Simulation summary

At the spin-polarized r2SCAN+rVV10 on geometries relaxed without spin level, an orthorhombic (Pca2_1) Hf0.5Zr0.5O2(001) ferroelectric capacitor with Ti-terminated TiN(111) electrodes at zero bias (8 cation planes thick, ordered alloy, rock-salt TiN strained to fit the film, abrupt single-domain model, polarization counted from cubic fluorite, with 1/2 O removed and 1/2 N added for each outermost cation at its top interface, at the bottom electrode) (remark: the same calculation in r2SCAN+rVV10 missed its lab check; includes any change in the interface's bonding) shows a change in the electron barrier on polarization switching (pointing away from the electrode minus toward it) of 0.56 eV.